Calculated properties

At the r²SCAN level, LaW2SiGeC (P4mm, #99) shows a theoretical VBM–CBM gap of 0.00 eV.

At the B1WC level, Li2H6PtO6 (P-3, #147) (-0.75% biaxial strain parallel to (0001)) shows a theoretical VBM–CBM gap of 4.37 eV.

According to B1WC, MoO3 (P63) (-1.2% biaxial strain in the (10-10) plane) has a theoretical VBM–CBM gap of 3.51 eV. As measured, unstrained MoO3 (Pnma) has an optical gap of 3.05 eV (direct edge, optical spectra).

At the GGA-PBEsol level, Na2AgCl3 (I4/mmm, #139) shows a theoretical VBM–CBM gap of 1.83 eV.

At the HSE06 level, LaPdAl (P-6m2, #187) (keeping the LaPdGa lattice) shows a theoretical VBM–CBM gap of 0.00 eV.

At the DD-RSH-CAM level, Ba2AlTaO6 (Fm-3m) shows a theoretical VBM–CBM gap of 6.48 eV.

At the HSE06 level, CaHgO2 (P63/mmc) shows a theoretical VBM–CBM gap of 3.72 eV.

According to rev-vdW-DF2, ScPb2TaO6 (Amm2) has a theoretical VBM–CBM gap of 2.88 eV.

According to HSE06, Ru2Rh3Al5 (P4/mmm, #123) has a theoretical VBM–CBM gap of 0.00 eV.

According to HSE06+D3(BJ), Sb4O2S2TeSe (Cm, #8) (under uniaxial strain of +2% in the [010] direction, other dimensions fixed) has a theoretical VBM–CBM gap of 1.42 eV.

According to r²SCANh, La2S2Te (P-3m1, #164) has a theoretical VBM–CBM gap of 2.68 eV.

At the HSE06 level, AgMgInSe3 (Cm, #8) shows a theoretical VBM–CBM gap of 1.21 eV.